Computed values

[r2SCAN+rVV10] HgInGaS4 (I-4): ΔH_f = -0.64 eV/atom
[r²SCAN] Pt2Br3Cl (P21): ΔH_f = -0.36 eV/atom
[r²SCAN] NbP2 (C2/m): ΔH_f = -0.77 eV/atom
[r²SCAN] AlBaSi (P-6m2): ΔH_f = -0.47 eV/atom
[r²SCAN] sodium stannate (Na2SnO3) (C2/c): ΔH_f = -1.93 eV/atom [observed: Na2SnO3 (phase not stated): formation enthalpy -1154 kJ/mol, or -1.993 eV/atom]
[r²SCAN] AcAuTl (F-43m): ΔH_f = -0.63 eV/atom
[r²SCAN] RaPd3 (R-3m): ΔH_f = -0.41 eV/atom
[r²SCAN] elpasolite InKCs2F6: ΔH_f = -3.02 eV/atom
[r²SCAN] Y2LiCsO4 (R3m): ΔH_f = -2.91 eV/atom
[r²SCAN] Pd2Y2Sm3Sb (Pna21): ΔH_f = -0.77 eV/atom
[r²SCAN] NaLiTe (Pnma): ΔH_f = -1.18 eV/atom
[r2SCAN+rVV10] InBeF5 (Pnma): ΔH_f = -3.11 eV/atom